When Ca1 Mn1 O1 S1(1 0 0) (#36) (3.7-Å-thick slab) is calculated with HSE06 (remark: not the ground state), the largest spin moment on one atom is 4.069 μB.

We ran PBEsol on Al1 Co1 Cu2(112̄0) (#160) (7.8-Å-thick slab) and found that its density of states within about 0.2 eV of the Fermi level is 0.741 states/eV per atom, its spin polarisation near the Fermi level is -37.91 % and its largest spin moment on one atom is 1.424 μB.

We ran r2SCAN on Ga-site Ge (GeGa) (12-fold site) in Al8 Ga3 La3 (#71) (1/9 substitution) and found that its lattice constant a is 4.475 Å, its lattice constant b is 10.22 Å, its lattice constant c is 12.89 Å, its mean distance from the doped site to its 12 nearest neighbours is 3.125 Å and its change in volume per atom is 0.094 %.

When Ag2 Al1 B1 Se4 (#82) is calculated with r2SCAN, the mean electron effective mass is 0.16 electron masses.

When Sc-site Hf (HfSc) in Ge2 Ni2 Sc1 (#139) (1/5 substitution) is calculated with r2SCAN, the lattice constant a is 3.874 Å, the lattice constant c is 9.839 Å, the mean distance from the doped site to its 16 nearest neighbours is 3.054 Å and the change in volume per atom is -0.771 %.

We ran r2SCAN on O-site Cl (Cl(O)) (3-fold site) in O5 V2 (#12) (1/20 substitution) and found that its net spin moment of the cell is 1 μB and its largest spin moment on one atom is 0.472 μB.

We ran HSE06 on In2 Sb1 Ti5(1 0 0) (#139) (6.2-Å-thick slab) and found that its theoretical band gap is 0.00 eV.

When In-site Zn (ZnIn) (next to 4 In, 4 Mg and 4 Y) in In3 Mg2 Y1 (#12) (1/18 substitution) is calculated with PET-OMat-S (machine-learned potential), the substitution energy is 0.33 eV.